NbMo4Cr in P4/mmm, #123, (101) face, 11.8 Å thin film by DFT (LDA) => electron work function 3.61 eV
Sr2NiO3Cl in P4/nmm, #129, (100) face, 5.7 Å thin film by HISS (remark: doubtful) => electron work function 5.28 eV
CaLa, (110)-oriented film, ≈10-Å-thick layer, film plane {100} in the underlying cubic frame, outermost Ca exchanged for Ba by optB88-vdW => electron work function 1.14 eV
La2RhAs2 in P63/mmc, #194, (11-20) face, 8.5 Å thin film by rev-vdW-DF2 => electron work function 3.70 eV